Simulation summary

Within DFT-r2SCAN, HfSi on Si(111), with segregated As is found to have an interface energy of 0.83 J/m². Within r²SCAN+rVV10, a cubic BeTe(110)/tetragonal InGaP2(100) [zincblende (110)] stack, lattice match 2 (remark: not checked against measurements) is found to have a valence offset (film less substrate) of 0.16 eV and a conduction offset (film less substrate) of 0.81 eV. Within r²SCAN+rVV10, P63mc MoN(11-20) on Fm-3m Li2O(111) is found to have a shortest distance across of 1.87 Å and an interface dipole of 2.95 eV. Within r²SCAN+rVV10, cubic ZrRu(110) on an orthorhombic Ag2GeO3(011) substrate is found to have a shortest distance across of 2.02 Å and an interface dipole of -0.53 eV. Within r²SCAN+rVV10, cubic MgO(100) on a cubic Ni(111) substrate (remark: this method missed its lab check) is found to have a static permittivity of the film along the normal of 9.82. monoclinic Ir4Si5(100)/hexagonal MoTe2(0001) was studied in r²SCAN+rVV10 with HSE06 band edges (remark: this method failed a lab check: a barrier's change between two metals on one substrate), where its electron barrier equals 0.31 eV and its hole barrier equals 0.90 eV. Within r²SCAN+rVV10 with HSE06 band edges, Cc Cu2SiSe3(010) on R-3m RbLaO2(10-14) is found to have a valence offset (film less substrate) of 1.51 eV and a conduction offset (film less substrate) of -1.82 eV. a-Ca2Sc2O5 on top of SiGe was studied in dielectric-dependent PBE0 (remark: a learned potential made the glass; this method failed its lab check), where its calculated insulator gap equals 5.651 eV. GaSb/Cd0.625Mg0.375S0.25Se0.1875Te0.5625 on GaSb(110) was studied in HSE06 + spin-orbit coupling (remark: this method failed a lab check: barrier for electrons), where its electron barrier from the first layer into the second equals -0.059 eV. the Nb4N5/SiGe(110) interface was studied in r²SCAN with HSE06 band edges (remark: this method failed its lab check), where its electron barrier equals 0.74 eV and its hole barrier equals 0.29 eV. cubic Al(111) on a cubic Ni(111) substrate was studied in r²SCAN+rVV10, where its work of separation equals 4.01 J/m², its shortest distance across equals 2.24 Å and its contact potential equals -0.85 eV. Within r²SCAN+rVV10, cubic YSe(100) on a rhombohedral Ti5Al2C3(0001) substrate is found to have a work of separation of 2.12 J/m², a shortest distance across of 2.63 Å and a contact potential of -2.08 eV. Ir(111) deposited on corundum-type Al2O3(01−12) was studied in r²SCAN+rVV10 (remark: this method failed a lab check: a work of adhesion's change between two substrates), where its work of separation equals 1.38 J/m², its work of adhesion (at most twice the metal's surface energy) equals 1.38 J/m² and its contact angle equals 122 degrees. P-3m1 SnSe2(0001) on I4/mmm Bi2O2Se(101) was studied in r²SCAN+rVV10 with HSE06 band edges, where its valence offset (film less substrate) equals -0.83 eV. Within DFT-r2SCAN, a-Zr0.9La0.1O1.67N0.19 on top of GaN (remark: a learned potential made the glass) is found to have an insulator density of 5.375 g/cm³ and an insulator's optical permittivity of 4.677. Within r²SCAN+rVV10, Fm-3m Ir(111) on Cm B4C(010) is found to have a shortest distance across of 2.02 Å and an interface dipole of 1.00 eV. Within r²SCAN+rVV10 with HSE06 band edges, cubic ZrC(100)/cubic ZnS(100) (remark: this method failed a lab check: a barrier's change between two metals on one substrate) is found to have an electron barrier of 2.08 eV and a hole barrier of 1.33 eV. Within r²SCAN+rVV10 with HSE06 band edges, a cubic CaSe(100)/rhombohedral GaBO3(10-11) stack is found to have a valence offset (film less substrate) of 3.27 eV and a conduction offset (film less substrate) of -0.19 eV. MgNi/a-HfO2 was studied in DFT-r2SCAN (remark: a learned potential made the glass), where its work function of the parted electrode equals 3.428 eV and its unrelaxed work of separation equals 2.007 J/m². Within r²SCAN+rVV10, TiN(001) on Ta2C(01−11) (anti-CdI2 structure) is found to have a work of separation of 2.90 J/m², a work of adhesion (at most twice the metal's surface energy) of 2.90 J/m², a contact angle of 51 degrees and a spacing of 2.11 Å. orthorhombic TiGe2(111) on a cubic UO3(110) substrate was studied in r²SCAN+rVV10 (remark: this method failed a lab check: work of separation), where its work of separation equals 0.82 J/m². Within DFT-r2SCAN, Pb on GaAs(110) is found to have an interface energy of 0.67 J/m². Within r²SCAN+rVV10, monolayer GaTe on TaSe2 is found to have a unrelaxed work of separation of 0.256 J/m², a spacing of 3.568 Å, a work function of the contact of 5.619 eV and a change of vacuum level on adding the sheet of -0.463 eV. Within DFT-r2SCAN, W3Nb/a-HfO2 (remark: a learned potential made the glass) is found to have a work function of the parted electrode of 3.897 eV and a unrelaxed work of separation of 2.970 J/m².